We ran DFT (PBEsol) on (Zn, Sb) co-doped rutile TiO2 with 1 Zn and 2 Sb on Ti sites in 16 formula units (lowest in energy of the arrangements tried, relaxed to σij = 0, P1 space group, indexed on the ideal rutile cell with a ≤ b) (remark: the same calculation in PBEsol on the r2SCAN+rVV10 structure missed its lab check; the rutile cell can't hold a distortion that may lower it) and found that its optical permittivity along a is 6.49, its optical permittivity along b is 6.46 and its optical permittivity along c is 7.73.

We ran r2SCAN meta-GGA on a Zr–O defect pair (Zr_In–O_i) in bixbyite indium(III) oxide (charge -1, C1 symmetry, local vibrational mode: the 4th highest of 5, mostly of atoms other than the defect's O) (remark: may lie within the host's longitudinal optical band) and found that its share of the mode's kinetic energy (on an O 2.58 Å from the defect's O) is 0.12, its share of the mode's kinetic energy (on an O 2.46 Å from the defect's O) is 0.11, its share of the mode's kinetic energy (on a nearby O, the higher in share of 2 such) is 0.09, its share of the mode's kinetic energy (on the defect's O) is 0.09, its share of the mode's kinetic energy (on a nearby O, the lower in share of 2 such) is 0.06 and its share of the mode's kinetic energy (on an O 2.50 Å from the defect's O) is 0.06.

When a surface Ti atom (bonded to 5 N, and to C of the adsorbate; 0.1 Å above the adsorbate-free surface's top heavy atom) beside the adsorbed product of the step ZnEt2 → ZnEt* + Et* on bare TiN(100) (coverage 0.86 per nm²) is calculated with r²SCAN+rVV10 (remark: the product may have lower forms), the shortest bond length Ti-N is 2.10 Å, the longest bond length Ti-N is 2.27 Å and the bond length Ti-C (to the adsorbate) is 2.17 Å.

We ran rev-vdW-DF2 on a single Ga adatom on bare AlN(10-10) (remark: the same calculation in r2SCAN+rVV10 missed its lab check on metal adatoms) and found that its adsorption energy from the free atom (negative if bound) is -2.160 eV.

When an O vacancy in amorphous In-Ga oxide (In:Ga = 2:1) (mean over sites) is calculated with DD-PBE0 + transition-state theory with r²SCAN prefactors (remark: a learned potential made the glass; not checked against measurements; leaves out hops that are too fast for the theory, which lowers the mean), the log10 of the lowest-barrier hop's rate per second (charge +2, the vacancy moves, at 100 °C) is 5.0.

We ran r²SCAN molecular dynamics on the recoil ejection of SiF2 from the surface of reconstructed amorphous SiO2 with OH, plus 2.8 HF per nm² (SiF2 given 20.83 eV along the outward surface normal as one unit, bound by 2 Si-O bonds, Si 3.09 Å beneath the top atom, 1.45 nm² cell, T = 0 K, one MD run, leaving fragment counted as the kicked atoms and any ligands that stayed on them, without those that detached) (remark: a learned potential made the glass) and found that its magnetic moment within the departing fragment's atomic spheres (at 105.17 fs) is 0.00 μB.

When single Nb atom on unsupported 1H-phase WSe2 monolayer with a pore left by removing one W and its full shell of six Se (at the saddle point for penetration through the sheet) is calculated with r²SCAN+rVV10 (remark: the top is a crossing of two electronic states), the deformation energy of the sheet is 1.30 eV.

When the Ti-S pair (Ti on Mo's site and S on Mo's site) in Mo (molybdenum) (space group #229) (supercell of 108 sites, pair 2.47 Å apart on sites 2.73 Å apart, no host atom adjacent to both) is calculated with PBEsol on rescaled r²SCAN geometries (remark: the same calculation in r2SCAN missed its lab check on indium's pairs in Cu and Ag), the binding energy (positive if they attract) is -0.071 eV.

We ran r2SCAN meta-GGA on a Zn atom (bonded to 4 O; 3.00 Å from the defect) at interstitial H (charge -1; as H on metal; nearest metals Ga at 1.6 Å, In at 2.0 Å, Zn at 3.0 Å, Ga at 3.1 Å and In at 3.5 Å) in amorphous phase of In-Ga-Zn-O with 2:3:1 cation stoichiometry (remark: such values missed their lab check; a learned potential made the glass; usually not the lowest form at this charge; includes a lasting rearrangement of the glass) and found that its quadrupole coupling C_Q of ⁶⁷Zn is 28.0 MHz and its field-gradient asymmetry η is 0.85.

We ran HSE06 on r²SCAN+rVV10 geometries on a freestanding Hf0.5Zr0.5O2 membrane with (100) faces and 6 cation layers, derived from the antipolar orthorhombic Pbca polymorph (indices based on a 10.0 × 5.2 × 5.1 Å unit cell, layered Hf/Zr ordering, 2 adsorbed HF per face, 27 Å² surface cell) (remark: not checked against measurements; the bare film is only metastable) and found that its energy change from the bare film (per HF taken up, negative if favorable) is -2.202 eV.

When Nb7B4C4 (space group Immm) (r2SCAN structure, axes a < b < c) is calculated with r2SCAN meta-GGA, the product ρλ of resistivity and mean free path (constant mean free path, along a) is 13.9 ×10⁻¹⁶ Ω m², the product ρλ of resistivity and mean free path (constant mean free path, along b) is 16.5 ×10⁻¹⁶ Ω m², the product ρλ of resistivity and mean free path (constant mean free path, along c) is 59.3 ×10⁻¹⁶ Ω m² and the product ρλ of resistivity and mean free path (constant mean free path, from the conductivity's mean over directions) is 20.1 ×10⁻¹⁶ Ω m².

We ran r²SCAN on HSE06 geometries on a C–Ti defect pair (C_Si–Ti_Si) in beta-silicon nitride (charge +1, spin 1/2, about C1 symmetry, nucleus: N with 3 Si at 1.74 to 1.75 Å, 2.81 Å from the atom with the most spin) and found that its quadrupole coupling eQVzz/h of ¹⁴N is -1.83 MHz and its net spin on the atom (in its Voronoi cell) is 0.066 electrons.

When HF2⁻ attack on SiH(OSiH3)2–OSiH3 (molecular model of HSQ) in water with cleavage of the Si–O bond (etchant conc. 1 M, 3 added explicit waters, 2nd alternate to the lowest path located, associative type) is calculated with ωB97M-V/SMD//B3LYP-D4 (remark: this method missed its lab check; rough, as a constrained structure stands in for a saddle), the Gibbs energy barrier at 25 °C (largest rise from the reactants or any minimum reached first) is 54.6 kJ/mol.

When Tc replacing Al in alpha-aluminum oxide (space group #167) (charge -1, spin 1/2, about C3 symmetry, nucleus: Al with 6 O at 1.81 to 1.99 Å, 3.52 Å from the atom with the most spin, mean of 3 alike) is calculated with r²SCAN on HSE06 geometries (remark: the isotropic part lacks core polarization), the isotropic ²⁷Al hyperfine coupling a is -2.45 MHz and the axial ²⁷Al hyperfine coupling b (A∥ = a + 2b) is 0.38 MHz.

We ran B3LYP-D4/C-PCM on the first intermediate in the aqueous cleavage of the Al-N bond of Al(OH)2(H2O)-NHAl(OH)2(H2O) (a cluster model of AlN) by two HF (3 further explicit waters, etchant at 1 mol/L, its parts already together, a path on which the metal first binds the new group; at this point: with the bond whole and a new group other than water on the metal) and found that its angle between the new bond and the bond to the leaving group is 94 degrees.

We ran r2SCAN meta-GGA on CuI (copper iodide) (space group #216) (fully relaxed (111)[11-2] shear deformation) and found that its strain energy (at 1.4% shear strain) is 0.2 meV/atom, its strain energy (at 3.5% shear strain) is 1.2 meV/atom, its strain energy (at 7% shear strain) is 4.5 meV/atom, its strain energy (at 10.5% shear strain) is 9.9 meV/atom, its strain energy (at 14% shear strain) is 16.9 meV/atom and its strain energy (at 17.5% shear strain) is 25.5 meV/atom.

When O trapped at a vacancy of Zr in ZrB2 (space group P6/mmm) (O next to 2 B) is calculated with r2SCAN meta-GGA, the shortest O-B distance is 1.49 Å and the distance of O from the nearest ideal Zr site (a vacated one) is 1.41 Å.

We ran r2SCAN meta-GGA on Os on Ge's site in rutile GeO2 (space group P42/mnm) (in its lowest form at each charge) (remark: the supercell may bias an open shell's anisotropy; not checked against measurements) and found that its slope of the formation energy with tensile biaxial strain in the (001) plane (charge 0) is -38 meV/% and its slope of the formation energy with tensile strain under uniaxial stress along [100] (charge 0) is -10 meV/%.

When an In atom (neighbours O at 2.03, 2.18, 2.22, 2.24, 2.24 and 2.32 Å; nearest metal In at 3.19 Å; 2.56 Å from the defect) at interstitial H (charge +1; as a hydroxyl; nearest metals Zn at 2.5 Å, In at 2.6 Å, In at 2.7 Å, In at 2.9 Å and In at 3.1 Å) in amorphous In-Zn oxide (In:Zn = 5:1) is calculated with r2SCAN meta-GGA (remark: such values missed their lab check, which had only other elements; a learned potential made the glass), the quadrupole coupling C_Q of ¹¹⁵In is -247 MHz and the field-gradient asymmetry η is 0.16.

We ran RPBE on r²SCAN+rVV10 geometries on a short-circuited metal-insulator-metal stack (metal: Pt(111), insulator: wurtzite Al0.67Sc0.33N(0001)) (8 cation planes, ordered alloy, rarer cation in zigzag chains, fcc Pt strained to fit, abrupt single-domain slab, top electrode terminated by an W plane in place of its first Pt plane, P pointing away from the top interface) (remark: not checked against measurements) and found that its shift of the top interface's electron barrier from the unmodified interface's is -1.08 eV.

We ran HSE06-D3(BJ) on r²SCAN+rVV10 geometries on a bilayer of PtSSe (S-Pt-Se from the bottom) on ZrS2 in AbC CbA stacking (sites lettered from the bottom, anions in capitals, strained to a common lattice) (remark: not checked against measurements) and found that its electrostatic potential step (vacuum above minus below) is 867.3 mV.

When a B–H defect pair (B_C–H_i) in beta-silicon carbide (3C polytype, charge +1, spin 1/2, about C2v symmetry, nucleus: Si with 1 H at 1.72 Å, 3 C at 1.84 to 1.89 Å and 1 B at 2.03 Å, 2.03 Å from the atom with the most spin, mean of 2 alike) is calculated with r²SCAN on HSE06 geometries (remark: probably depends on the cell's size), the net spin on the atom (in its Voronoi cell) is 0.001 electrons.

When Au migration by the vacancy mechanism in Mo3Si (space group Pm-3n) (on Mo's site, paired with a vacancy of Mo) is calculated with r2SCAN meta-GGA, the Bader charge of Au (in the lowest state) is -0.78 e, the magnetic moment of Au (in the lowest state) is 0 μB, the relaxation volume (in the lowest state) is -4.2 Å³, the shortest Au-Si distance (in the lowest state) is 2.56 Å and the shortest Au-Mo distance (in the lowest state) is 2.87 Å.

We ran r²SCAN+rVV10 on P42/nmc Hf0.5Zr0.5O2 containing 6.25 cation% La, compensating O vacancies on 1.56% and further uncompensated O vacancies on 1.56% of the O sites (no applied stress, one SQS realization with cell contents Hf15Zr15La2O62) (remark: this method missed its lab check; the tetragonal cell is distorted, and is tetragonal only on average) and found that its energy relative to the polar Pca21 phase is 12.3 meV per formula unit.